aqueous [RuF2(H2O)4]⁺, octahedral, doublet by ωB97M-V/SMD//B3LYP-D4 with no outer waters -> HOMO energy -9.472 eV, LUMO energy (may be a diffuse state) -0.651 eV, continuum solvation energy -405.5 kJ/mol, dipole moment (about the center of mass) 12.35 D
aqueous [Cu(C3H3O4)(H2O)2], distorted T-shaped, singlet, ligand bound by 1 carboxyl O, protonated at carboxyl O; ligand, in any protonation state: malonate by ωB97M-V/SMD//B3LYP-D4 with no outer waters -> HOMO energy -8.706 eV, LUMO energy (may be a diffuse state) 0.558 eV, continuum solvation energy -109.9 kJ/mol, dipole moment 15.91 D
aqueous-phase [Mn(C₂H₃O₂)(H₂O)₄]+, distorted octahedral, sextet, ligand bound by 2 carboxyl O; ligand, in any protonation state: acetate by ωB97M-V/SMD//B3LYP-D4 with no outer waters -> HOMO energy -9.389 eV, LUMO energy (may be a diffuse state) 0.424 eV, continuum solvation energy -366.1 kJ/mol, dipole moment (about the center of mass) 14.68 D
aqueous species WO(HO₂)(O₂)₂(H₂O)⁻, distorted pentagonal bipyramidal, singlet, ligand bound by 5 O, protonated at O; ligand, in any protonation state: peroxide by ωB97M-V/SMD//B3LYP-D4 with no outer waters (remark: a structure keeps a stray imaginary mode) -> HOMO energy -9.607 eV, LUMO energy (may be a diffuse state) 0.929 eV, continuum solvation energy -301.9 kJ/mol, dipole moment (about the center of mass) 7.79 D
[SbCl₅]²⁻ dianion in the aqueous phase, square pyramidal, singlet by ωB97M-V/SMD//B3LYP-D4 with no outer waters -> HOMO energy -8.159 eV, LUMO energy (may be a diffuse state) 0.430 eV, continuum solvation energy -665.5 kJ/mol, dipole moment (about the center of mass) 1.49 D
aqueous-phase [Ru(C₂H₃O₂)(OH)(H₂O)₄]+, octahedral, doublet, ligand bound by 1 carboxyl O; ligand, in any protonation state: acetate by ωB97M-V/SMD//B3LYP-D4 with no outer waters (remark: a structure keeps a stray imaginary mode) -> HOMO energy -9.302 eV, LUMO energy (may be a diffuse state) -0.530 eV, continuum solvation energy -360.6 kJ/mol, dipole moment (about the center of mass) 13.25 D
water-solvated [Fe(NO₃)₃(H₂O)₂] complex, pentagonal bipyramidal, sextet, ligand bound by 5 O; ligand, in any protonation state: nitrate by ωB97M-V/SMD//B3LYP-D4 with no outer waters -> HOMO energy -11.018 eV, LUMO energy (may be a diffuse state) -2.152 eV, continuum solvation energy -105.9 kJ/mol, dipole moment 13.48 D
aqueous [SbCl3(OH)]⁻, seesaw, singlet by ωB97M-V/SMD//B3LYP-D4 with no outer waters -> HOMO energy -8.949 eV, LUMO energy (may be a diffuse state) 0.480 eV, continuum solvation energy -210.3 kJ/mol, dipole moment (about the center of mass) 3.87 D
aqueous [SbCl(OH)2], trigonal pyramidal, singlet by ωB97M-V/SMD//B3LYP-D4 with no outer waters -> HOMO energy -10.356 eV, LUMO energy (may be a diffuse state) 0.586 eV, continuum solvation energy -78.2 kJ/mol, dipole moment 3.06 D
[Hf(C₆H₆O₇)(H₂O)₅]2+ in water, dodecahedral, singlet, ligand bound by 1 alcohol OH and 2 carboxyl O, protonated at carboxyl O and coordinated alcohol O; ligand, in any protonation state: citrate by ωB97M-V/SMD//B3LYP-D4 with no outer waters -> HOMO energy -10.558 eV, LUMO energy (may be a diffuse state) 0.350 eV, continuum solvation energy -1083.0 kJ/mol, dipole moment (about the center of mass) 28.40 D
aqueous [TeO(OH)2(H2O)], seesaw, singlet by ωB97M-V/SMD//B3LYP-D4 with no outer waters -> HOMO energy -10.320 eV, LUMO energy (may be a diffuse state) 0.553 eV, continuum solvation energy -122.1 kJ/mol, dipole moment 5.35 D
[Fe(NH₂OH)(H₂O)₅]2+ in water, octahedral, quintet, ligand bound by 1 O on N, protonated at amine N; ligand, in any protonation state: hydroxylamine by ωB97M-V/SMD//B3LYP-D4 with no outer waters -> HOMO energy -8.766 eV, LUMO energy (may be a diffuse state) 0.371 eV, continuum solvation energy -876.1 kJ/mol, dipole moment (about the center of mass) 5.25 D
water-solvated [Mg(SO₄)(H₂O)₅] complex, octahedral, singlet, ligand bound by 1 sulfuryl O; ligand, in any protonation state: sulfate by ωB97M-V/SMD//B3LYP-D4 with no outer waters -> HOMO energy -9.815 eV, LUMO energy (may be a diffuse state) 0.484 eV, continuum solvation energy -356.3 kJ/mol, dipole moment 28.91 D
[MoF₅(OH)]²⁻ dianion in the aqueous phase, octahedral, triplet by ωB97M-V/SMD//B3LYP-D4 with no outer waters -> HOMO energy -7.776 eV, LUMO energy (may be a diffuse state) 0.363 eV, continuum solvation energy -854.2 kJ/mol, dipole moment (about the center of mass) 3.27 D
aqueous species SbF₃(OH)₃⁻, octahedral, singlet by ωB97M-V/SMD//B3LYP-D4 with no outer waters -> HOMO energy -11.370 eV, LUMO energy (may be a diffuse state) 0.201 eV, continuum solvation energy -271.0 kJ/mol, dipole moment (about the center of mass) 5.93 D
water-solvated [Zn(SO₄)(H₂O)₅] complex, octahedral, singlet, ligand bound by 1 sulfuryl O; ligand, in any protonation state: sulfate by ωB97M-V/SMD//B3LYP-D4 with no outer waters -> HOMO energy -9.878 eV, LUMO energy (may be a diffuse state) 0.435 eV, continuum solvation energy -349.0 kJ/mol, dipole moment 28.10 D
[Zn(C₂H₇NO)₂(H₂O)₂]2+ in water, octahedral, singlet, ligand bound by 2 alcohol OH and 2 amine N, protonated at coordinated alcohol O ×2; ligand, in any protonation state: ethanolamine by ωB97M-V/SMD//B3LYP-D4 with no outer waters -> HOMO energy -10.442 eV, LUMO energy (may be a diffuse state) 0.495 eV, continuum solvation energy -804.3 kJ/mol, dipole moment (about the center of mass) 0.70 D
[Ru(NCS)(H₂O)₅]2+ in water, octahedral, doublet, ligand bound by 1 N; ligand, in any protonation state: thiocyanate by ωB97M-V/SMD//B3LYP-D4 with no outer waters -> HOMO energy -8.832 eV, LUMO energy (may be a diffuse state) -2.023 eV, dipole moment (about the center of mass) 21.57 D
[Ce(H₂PO₄)(OH)(H₂O)₆]2+ in water, dodecahedral, singlet, ligand bound by 1 phosphoryl O, protonated at phosphoryl O ×2; ligand, in any protonation state: phosphate by ωB97M-V/SMD//B3LYP-D4 with no outer waters -> HOMO energy -11.109 eV, LUMO energy (may be a diffuse state) -2.115 eV, continuum solvation energy -1125.8 kJ/mol, dipole moment (about the center of mass) 27.50 D
aqueous [WO2(C4H4O6)(OH)]⁻, distorted octahedral, singlet, ligand bound by 1 alcohol O and 2 carboxyl O, protonated at alcohol O and carboxyl O; ligand, in any protonation state: L-tartrate by ωB97M-V/SMD//B3LYP-D4 with no outer waters -> HOMO energy -9.930 eV, LUMO energy (may be a diffuse state) 0.852 eV, continuum solvation energy -288.2 kJ/mol, dipole moment (about the center of mass) 8.99 D
[VO(O₂)₂(OH)]²⁻ dianion in the aqueous phase, roughly pentagonal pyramidal, singlet, ligand bound by 4 O; ligand, in any protonation state: peroxide by ωB97M-V/SMD//B3LYP-D4 with no outer waters -> HOMO energy -8.566 eV, LUMO energy (may be a diffuse state) 1.026 eV, continuum solvation energy -913.2 kJ/mol, dipole moment (about the center of mass) 2.07 D
water-solvated [Bi(OH)₃] complex, trigonal pyramidal, singlet by ωB97M-V/SMD//B3LYP-D4 with no outer waters -> HOMO energy -10.243 eV, LUMO energy (may be a diffuse state) 0.793 eV, continuum solvation energy -132.1 kJ/mol, dipole moment 7.88 D
aqueous [WF6]⁻, octahedral, doublet by ωB97M-V/SMD//B3LYP-D4 with no outer waters -> HOMO energy -8.226 eV, LUMO energy (may be a diffuse state) -0.524 eV, continuum solvation energy -189.9 kJ/mol, dipole moment (about the center of mass) 0.00 D
aqueous [Fe(C3H2O4)(H2O)4]⁺, octahedral, sextet, ligand bound by 2 carboxyl O; ligand, in any protonation state: malonate by ωB97M-V/SMD//B3LYP-D4 with no outer waters -> HOMO energy -10.260 eV, LUMO energy (may be a diffuse state) -1.743 eV, continuum solvation energy -487.5 kJ/mol, dipole moment (about the center of mass) 24.26 D